When YNiSb (yttrium nickel antimonide) (F-43m) is calculated with r2SCAN, the hole eff. mass (directional harmonic avg.) is 0.227 m_0 and the ω<sub>max</sub>(Γ) of the simulation cell is 207.1 1/cm.

When the (10-10) surface plane of intermetallic MoAl<sub>5</sub> (P6<sub>3</sub>22) (slab thickness = 12.7 Å) is calculated with PET-OMat-S (machine-learned potential), the surface energy γ is 1.91 J/m^2.

We ran PBEsol+D3 on In2CTe (R3m) and found that its electronic density of states near the Fermi level (within about 0.4 eV) is 0.047 states/eV per atom.

When Br substituting for Se (site 1 of 3) in In2Ga2Se3Te (P1) (under +1% of biaxial strain in the (100) plane (on the ordered crystal's own axes), 1 in 12) is calculated with PBE+D3 (remark: doubtful: it includes the strain energy of another functional's geometry), the substitutional energy is 0.60 eV.

When the (11-20) surface plane of Cu<sub>2</sub>GaInO<sub>4</sub> (copper gallium indium oxide) (P-3m1) (slab thickness = 6.3 Å) is calculated with PBEsol, the surface energy γ is 0.79 J/m^2.

We ran AM05 on a chromium substitutional on molybdenum (Cr<sub>Mo</sub>) in a sheet of WMoO<sub>4</sub> (tungsten molybdenum oxide) (1 of 6 replaced) (remark: doubtful) and found that its substitutional energy is 0.59 eV.

We ran PBEsol on the (001) surface plane of YNbO<sub>4</sub> (yttrium niobium oxide) (P2/c) (slab thickness = 10.6 Å) (remark: doubtful: it includes the strain energy of another functional's geometry) and found that its surface energy γ is 1.08 J/m^2.

We ran PBEsol on the (11-20) surface plane of WSiC<sub>2</sub> (R3m) (slab thickness = 9.3 Å) and found that its workfunction is 4.79 eV.

We ran PBEsol on the (11-20) surface plane of hexagonal ZnS (slab thickness = 3.8 Å) and found that its conduction band minimum below the vacuum level is 3.29 eV. As measured, ZnS (cubic, F-43m) has an electron affinity of 3.9 eV (298 K).

We ran MACE-MPA-0 (machine-learned potential) on a germanium substitutional on silicon (Ge<sub>Si</sub>) (next to 6 Co, 1 Rh and 6 Si) in RhCo<sub>3</sub>Si<sub>4</sub> (rhodium cobalt silicide) (R3) (1 of 16 replaced) and found that its substitutional energy is 0.81 eV.

When In4Ga3BAl2Sb10 (C2) is calculated with LDA (remark: doubtful: it includes the strain energy of another functional's geometry), the E<sub>form</sub> is -0.02 eV atom⁻¹.

When the (110) surface plane of chalcopyrite ZnSnAs<sub>2</sub> (I-42d) (slab thickness = 6.2 Å) is calculated with PW91, the ionisation energy is 4.79 eV.